First-principles data

According to LDA, Cs$_{3}$RbBr$_{4}$F$_{4}$ (No. 38) (remark: doubtful: it includes the strain energy of another functional's geometry) has a ΔE$_{mix}$ vs. I4/mmm RbBrF and I4/mmm CsBrF of 5.899 meV atom⁻¹.
According to LDA, CsRb3Br4F4 (Amm2) (remark: doubtful: it includes the strain energy of another functional's geometry) has a ΔE$_{mix}$ vs. I4/mmm RbBrF and I4/mmm CsBrF of 6.777 meV atom⁻¹.